First-principles data

With r2SCAN, we obtain for Y8CoGa2 intermetallic (C2/m) an electron population outside the atomic regions per formula unit of 0.19.
Calculations on Sr5Sn2Sb (strontium tin antimonide) (I4/mcm) with r2SCAN yield an electron population outside the atomic regions per formula unit of 0.35.
With r2SCAN, we obtain for CsRb3Na8 intermetallic (P3m1) an electron population outside the atomic regions per formula unit of 0.51.
Calculations on K6OCl3 (R-3c) with r2SCAN+rVV10 yield an electron population outside the atomic regions per formula unit of 0.47.
With r2SCAN+rVV10, we obtain for Ba2Ni2Rh intermetallic (R-3m) an electron population outside the atomic regions per formula unit of 0.10.
With r2SCAN, we obtain for Y16Mg3Ni4Al intermetallic (R3m) an electron population outside the atomic regions per formula unit of 0.83.
With r2SCAN+rVV10, we obtain for Ba8PdAu3 intermetallic (R-3m) an electron population outside the atomic regions per formula unit of 0.04.
With r2SCAN, we obtain for TiCd intermetallic (P4/nmm) an electron population outside the atomic regions per formula unit of 0.07.
Calculations on Y2Sc intermetallic (I4/mmm) with r2SCAN yield an electron population outside the atomic regions per formula unit of 0.17.
Calculations on Ba6MgGa intermetallic (I4/mmm) with r2SCAN yield an electron population outside the atomic regions per formula unit of 0.16.
Calculations on Y12Pd6Bi (Im-3) with r2SCAN yield an electron population outside the atomic regions per formula unit of 0.46.
With r2SCAN, we obtain for Gd6Zn23 intermetallic (Fm-3m) an electron population outside the atomic regions per formula unit of 0.07.